First-principles data

Compound, Space group, Functional, Work function [eV]
(112̄2) Zr₂Sc₃Sb₃ surface, P6₃/mcm, r2SCAN meta-GGA, 3.54